{"formula": "CdCu4O5", "sg": "I4/mmm", "xc": "SevenNet-0 (machine-learned potential)", "mean atomic volume [A^3/atom]": 10.5}
{"formula": "Sn2Ta2SSe7", "sg": "P3m1", "case": "+0.8% biaxial strain in the (0001) plane", "xc": "r2SCAN+D3(BJ)", "mean atomic volume [A^3/atom]": 24.1}
{"formula": "Cr6Al2GaB6", "sg": "C2/m", "case": "+2% biaxial strain in the (100) plane", "xc": "PBEsol", "mean atomic volume [A^3/atom]": 9.6}
{"formula": "trigonal Nb2Co4Pt3", "sg": "No. 164", "xc": "SevenNet-l3i5 (machine-learned potential)", "mean atomic volume [A^3/atom]": 13.9}